With r2SCAN on HSE06 geometries, we obtain for a boron–aluminum defect pair (B_{C}–Al_{Si}) in 3C-silicon carbide in F-43m (3C polytype, charge -1, spin 1/2, about C3v symmetry, nucleus: Si with 4 C at 1.87 to 1.89 Å, 4.66 Å from the atom with the most spin, mean of 3 alike) an atomic spin population (Voronoi partitioning) of 0.006 electrons.
With PBEsol on HSE06 geometries, we obtain for Sr on Hf's site next to Y on Hf's site in HfO2 in Pca21 (charge 0, spin 1/2, about C1 symmetry, nucleus: Y with 8 O at 2.10 to 2.53 Å, part of the defect, 4.34 Å from the atom with the most spin) (remark: a lower, rearranged state exists; the electron may be partly the host's own) an atomic spin population (Voronoi partitioning) of 0.001 electrons.
Calculations on a nitrogen–bismuth defect pair (Nᵢ–Bi_{Si}) in diamond cubic silicon (charge +1, spin 1/2, about Cs symmetry, nucleus: Si with 4 Si at 2.36 Å, 9.56 Å from the atom with the most spin) with DD-PBE0 on HSE06 geometries (remark: sensitive to the k-mesh) yield an atomic spin population (Voronoi partitioning) of 0.019 electrons.